r²SCAN+rVV10 predicts that the reaction NH3 → NH2* + H* (dissociative adsorption) on 0.25 ML O(hcp)/Ru(0001) in the (2×2) phase (1.01 nm² cell) has a Bader charge on the reacting Ru atom in the transition state of 0.27 e, a Bader charge on the reacting O atom in the transition state of -1.16 e, a Bader charge on the reacting N atom in the transition state of -1.11 e and a Bader charge on the reacting H atom in the transition state of 0.62 e.